First-principles data

* InGaZnO4 with an amorphous structure, O atom (bonded to 2 In and 1 Zn at 1.90 to 2.19 Å), quenched sample no. 2, free of defects: HSE06 on r2SCAN geometries (remark: such values missed their lab check; a learned potential made the glass) quadrupole coupling C_Q of ¹⁷O 4.00 MHz